With DFT-HSE06, we obtain for CdMn3Se2Te2 in R3m (remark: not the ground state; doubtful) a calculated bandgap of 0.9 eV. With HSE06+D3, we obtain for GeBiTe3 in R-3 a calculated bandgap of 0.9 eV. Calculations on KYIn2Cl6 in R3 with DFT-HSE06 yield a calculated bandgap of 4.7 eV. With PBEsol+DMFT, we obtain for Fe2Co3Pt2Ni in Amm2, no. 38 a calculated bandgap of 0.0 eV. With evGW0@r2SCAN, we obtain for C8H6CrSe4 in P-1, no. 2 a calculated bandgap of 2.9 eV. Calculations on lithium aluminate in P63/mmc, no. 194 (P = 8 GPa) with M05-2X yield a calculated bandgap of 8.9 eV. With HSE06+D3(BJ), we obtain for C36H32O4 in P-1, no. 2 a calculated bandgap of 4.3 eV. Calculations on HfTiO4 in P-421m with DFT-HSE06 yield a calculated bandgap of 3.9 eV. When HfTiO4 (orthorhombic, Pbcn) is measured, the optical gap is 3.42 eV (film, annealed, indirect allowed transition, XPS Hf:Ti 0.38:0.62, optical absorption). Calculations on Lu2Zn3Si in Fmmm with HISS yield a calculated bandgap of 0.0 eV. Calculations on Ni3AlZn2Ga in C2/m, no. 12 ((010) biaxial strain, ε∥ = -2.4%, ε⊥ = 0) with DFT-PBEsol yield a calculated bandgap of 0.0 eV. With HSE06@PBE, we obtain for KNaTa2O6 in Amm2, no. 38 (P = 7.5 GPa) a calculated bandgap of 4.1 eV. With HISS, we obtain for MnPt2Co3 in C2/m, no. 12 (+0.75% uniaxial strain parallel to [010]) a calculated bandgap of 0.0 eV.